DFT results

* CdPtGe2O4 (space group Cm): r2SCAN+rVV10 (remark: doubtful: it includes the strain energy of another functional's geometry) heat of formation -0.92 eV per atom
* Y4AsO4Cl (space group P2/m), uniaxial [010] strain of -1%: DFT (r2SCAN) cell parameter a 6.629 angstrom, b lattice parameter 3.801 angstrom, c 6.798 angstrom, ρ 5.138 g/cc, average nearest-neighbour interatomic distance 2.375 angstrom, shortest center-to-vertex distance in the Y coordination polyhedron 2.222 angstrom
* Eu3Ti2O7 (space group I4/mmm): PBE+U theoretical band gap on the k-point mesh, which may exceed the true gap (0 if below 0.1 eV) 0.24 eV
* InGaAs2N4 (space group P3m1): DFT (PBE) (remark: without LO-TO splitting) ω_max(Γ) 588 cm⁻¹
* CaPbO3 (space group I4/mcm): DFT (r2SCAN) ρ 6.949 g/cc, average nearest-neighbour interatomic distance 2.212 angstrom, cell parameter a 5.771 angstrom, c 8.476 angstrom, average Ca-site bond length (8 nearest neighbors) 2.696 angstrom
* CuAu-ordered Ga0.5Al0.5As (space group P-4m2), biaxially strained by +2% in the (001) plane: SCAN strain energy per atom 6.692 meV per atom, ⟨σ∥⟩ (tension positive) 2.271 GPa
* Co3Cu2 (space group P-3m1), +3.6% uniaxial strain along [0001]: DFT (LDA) theoretical bandgap energy 0.00 eV
* ordered Ga0.6Al0.4Sb (space group R3m): DFT (r2SCAN) heat of formation -0.25 eV per atom
* YGaAl2N4 (space group Cm): MACE-MPA-0 (machine-learned potential) bulk modulus B 149 GPa
* zinc germanium arsenide (ZnGeAs2) (space group R3m): DFT (PBEsol) electronic DOS in a window of about ±0.2 eV centered on the Fermi energy 0.179 states/eV per atom, average Fermi velocity 4.542 10⁵ m/s
* ZnTiAg2 (space group Fm-3m): DFT (PBE) mean atomic volume 16.6 A^3/atom
* NbMo3S8 (space group Pmm2): r2SCAN+D3(BJ) heat of formation -1.11 eV per atom
* La2Ti2O7 (space group Fd-3m), on the lattice of La2Zr2O7: DFT (PBE) CBM effective mass 0.98 m_e
* In4Ga2NSb5 (space group P3m1): PET-OMAD-S (machine-learned potential) C44 17.39 GPa
* PbMg2SeTe2 (space group Imm2): DFT (r2SCAN) CBM effective mass 0.57 m_e
* TaNb (space group P4/nmm), P4/nmm order with 50% unlike pairs: RPBE (remark: doubtful: it includes the strain energy of another functional's geometry) energy relative to the P4/nmm ordering with 25% unlike pairs -3.497 meV per atom